Simulation summary

Q: What does transition-state theory on rev-vdW-DF2//r2SCAN+rVV10 give for the reaction O-WF5* + H2S → O-WF4(SH)* + HF (co-reactant's ligand exchange; following O-H* + WF6 → O-WF5* + HF; the grafted W is bonded to one O of the surface) on OH-terminated α-cristobalite SiO2(101) with 4.9 OH nm⁻² as single silanols (simulation box cross-sectional area: 1.63 nm2) (remark: r2SCAN+rVV10 missed its lab check on barriers; a higher saddle may lie on the way)?
A: The base-10 logarithm of the forward reaction rate constant (s⁻¹) from the adsorbed complex at 300 °C is 0.8 and the base-10 logarithm of the forward reaction rate constant (s⁻¹) from the adsorbed complex at 400 °C is 2.0.